wurtzite GaN in No. 186, In_Ga-v_Ga associate, charge -2, spin 1/2, about Cs symmetry, nucleus: N with 2 Ga at 1.90 Å and 1 In at 2.07 Å, with the most spin
functional: PBEsol on HSE06 geometries
isotropic ¹⁴N hyperfine coupling a: 24.6 MHz
axial ¹⁴N hyperfine coupling b (A∥ = a + 2b): 25.9 MHz
quadrupole coupling eQVzz/h of ¹⁴N: 1.89 MHz
net spin on the atom (in its Voronoi cell): 0.570 electrons